tetragonal PdIn2F5 (space group P4/mmm, #123), under biaxial strain of -1% in the (001) plane; PBEsol; real part of the complex refractive index at 193 nm 1.371; extinction coefficient at 193 nm 1.497
tetragonal Ag5GaAs (space group P4/mmm, #123); PBEsol (remark: doubtful: two programs disagree under PBEsol); real part of the complex refractive index at 193 nm 0.991; extinction coefficient at 193 nm 1.667
monoclinic Pt2Cu3Au3 (space group P2/m, #10), P2/m site ordering, fraction of unlike pairs = 67%; r2SCAN (remark: doubtful: two programs disagree under PBEsol); real part of the complex refractive index at 193 nm 1.455
CdHfF6 (space group P4/mmm), -2.25% biaxial strain in the (001) plane; r2SCAN; real part of the complex refractive index at 193 nm 1.655; extinction coefficient at 193 nm 0.152
trigonal YMn2O6 (space group P-31m, #162); PBEsol; real part of the complex refractive index at 193 nm 1.439
trigonal SrSbAsO6 (space group P312, #149); PBEsol; real part of the complex refractive index at 193 nm 1.939; extinction coefficient at 193 nm 0.229; zero-frequency electronic refractive index (directional average) 1.877; double refraction (ne − no) -0.190
tetragonal CaRhO (space group P4_2/mmc, #131), same cell size and shape as CaRhN; PBEsol; real part of the complex refractive index at 193 nm 1.751; extinction coefficient at 193 nm 1.084
cubic Li9NO3 (space group Pm-3m, #221); PBEsol; real part of the complex refractive index at 193 nm 2.380; extinction coefficient at 193 nm 0.742; zero-frequency electronic refractive index (directional average) 1.878; double refraction (ne − no) 0.000
orthorhombic AuPdNiGa (space group Pmmm, #47); r2SCAN (remark: doubtful: two programs disagree under PBEsol); real part of the complex refractive index at 193 nm 1.500
Cs4Sn2Cl4IBr3 (space group Amm2); r2SCAN (remark: doubtful); real part of the complex refractive index at 193 nm 1.684; extinction coefficient at 193 nm 0.613
CeNiSi (space group P63/mmc); r2SCAN; real part of the complex refractive index at 193 nm 1.861; extinction coefficient at 193 nm 1.873
rhombohedral HfPd4Sn3 (space group R-3m, #166); r2SCAN (remark: doubtful: two programs disagree under PBEsol); real part of the complex refractive index at 193 nm 1.390
Ag6ZnGa (space group P-6m2); PBEsol (remark: doubtful: two programs disagree under PBEsol); real part of the complex refractive index at 193 nm 1.018
orthorhombic H4NiO2I2 (space group Pmna, #53), pressure: 2.5 GPa; GW (G0W0 from r2SCAN) (remark: doubtful); real part of the complex refractive index at 193 nm 1.879
TlAlW2O8 (space group P-3m1); PBEsol; real part of the complex refractive index at 193 nm 2.328; zero-frequency electronic refractive index (directional average) 1.818; double refraction (ne − no) -0.044
tetragonal CsKCa2As2 (space group P4mm, #99); PBEsol; real part of the complex refractive index at 193 nm 1.075; extinction coefficient at 193 nm 1.283; zero-frequency electronic refractive index (directional average) 2.482
orthorhombic AuZn5 (space group Cmmm, #65); r2SCAN (remark: doubtful: two programs disagree under PBEsol); real part of the complex refractive index at 193 nm 0.658
tetragonal MgZnSiAl2 (space group I4mm, #107), +1% uniaxial strain parallel to [110]; r2SCAN (remark: doubtful); real part of the complex refractive index at 193 nm 0.362
orthorhombic Ag2AuCu5 (space group Amm2, #38); PBEsol (remark: doubtful: two programs disagree under PBEsol); real part of the complex refractive index at 193 nm 1.223
tetragonal Sr2Pt4Si3 (space group I-4m2, #119); LAK; real part of the complex refractive index at 193 nm 1.448; extinction coefficient at 193 nm 1.572
orthorhombic Cs4Ge2Cl4IBr3 (space group Amm2, #38); r2SCAN; real part of the complex refractive index at 193 nm 1.663
orthorhombic CuAg (space group Pmma, #51); PBEsol (remark: doubtful: two programs disagree under PBEsol); real part of the complex refractive index at 193 nm 1.066
hexagonal Pt2Si3 (space group P6_3/mmc, #194), +1% uniaxial strain parallel to [11-20]; PBEsol (remark: doubtful: two programs disagree under PBEsol); real part of the complex refractive index at 193 nm 2.099
tetragonal Pd4Cu2InGa (space group I4/mmm, #139); PBEsol (remark: doubtful: two programs disagree under PBEsol); real part of the complex refractive index at 193 nm 1.355
cubic Pb2AlTaO6 (space group Fm-3m, #225); PBEsol (remark: doubtful: two programs disagree under PBEsol); real part of the complex refractive index at 193 nm 2.270
ZrRuSi (space group P-62m), +4.5% uniaxial strain along [11-20], other dimensions held; PBEsol; real part of the complex refractive index at 193 nm 2.057; extinction coefficient at 193 nm 2.128
atokite (Pd3Sn), under biaxial strain of +3% in the (111) plane; r2SCAN (remark: doubtful: two programs disagree under PBEsol); real part of the complex refractive index at 193 nm 1.319
AlRuO3 (space group Pm-3m); r2SCAN; real part of the complex refractive index at 193 nm 2.115
monoclinic HfSe3 (space group P2_1/m, #11), under biaxial strain of -3% in the (001) plane; r2SCAN; real part of the complex refractive index at 193 nm 2.051; extinction coefficient at 193 nm 2.279
orthorhombic In3Ga3PSb5 (space group Pmm2, #25); r2SCAN (remark: doubtful); real part of the complex refractive index at 193 nm 0.612
rhombohedral PdHg2Zn2 (space group R-3m, #166); PBEsol (remark: doubtful: two programs disagree under PBEsol); real part of the complex refractive index at 193 nm 0.709; extinction coefficient at 193 nm 1.594
trigonal Ga3Al3N4As2 (space group P3m1, #156), same cell size and shape as Ga3Al3N4P2; r2SCAN; real part of the complex refractive index at 193 nm 2.411; extinction coefficient at 193 nm 2.126